Crystal, System, Theory, Remark, "log10 reaction rate (s⁻¹ per free site, from gas, 1 Torr, 25 °C)", "log10 reaction rate (s⁻¹ per free site, from gas, 1 Torr, 250 °C)", "log10 reaction rate (s⁻¹ per free site, from gas, 1 Torr, 600 °C)", "log10 k (k in s⁻¹, reaction from the adsorbed state, 25 °C)", "log10 k (k in s⁻¹, reaction from the adsorbed state, 250 °C)", "log10 k (k in s⁻¹, reaction from the adsorbed state, 600 °C)"
α-cristobalite SiO₂ cut along the (101) plane and hydroxylated to 4.9 Q³ Si–OH groups per nm², "etch step (*O)ZrF3 + HF(g) → *OH + ZrF4(g) (HF breaking the last Zr-O back bond; once the site has reacted with 2 HF; Zr in place of the reacting Si atom; the site also has a dative bond to *OH), cell area 1.63 nm²", transition-state theory on RPBE//r2SCAN+rVV10, r2SCAN+rVV10 missed its lab check on barriers; the saddle may be that of another motion, -8.9, -4.2, -1.7, -3.4, 3.1, 6.5